DFT results

When a (001) slab of monoclinic zirconium oxide (10.4 Å thick film) is calculated with HSE06@PBE, the ionization energy is 8.25 eV.
When a sheet of CdI2-type MgBr2 [P-3m1] (4 layers) is calculated with PBE+D2, the ionization energy is 7.28 eV.